Calculations on chalcopyrite MgSiAs2 (I-42d) (temperature: 300) with Boltzmann equation in r2SCAN yield a mean lattice thermal conductivity in r2SCAN at 300 K of 21.2 W/(m K), a lattice thermal conductivity in its worst direction at 300 K by the Boltzmann equation in r2SCAN of 21.10 W/(m K), a ratio of the best direction's lattice thermal conductivity to the worst's at 300 K by the Boltzmann equation in r2SCAN of 1.02, a mean width of the phonons, as a share of their frequency, at 300 K by the Boltzmann equation in r2SCAN of 0.53 % and a share of the lattice thermal conductivity that is tunnelling between modes at 300 K by the Boltzmann equation in r2SCAN of 0.59 %.